Calculated properties

DFT (r2SCAN) run on tetragonal PbTiO3, oxygen-site bromine, Wyckoff 1b site, 1-fold coordinated by Ti, mean neighbour distance 1.76 Å finished: distance between Br and its nearest neighbor Ti in the 0 charge state = 2.48 Å, Br dopant offset from the lattice site at q = 0 = 0.01 Å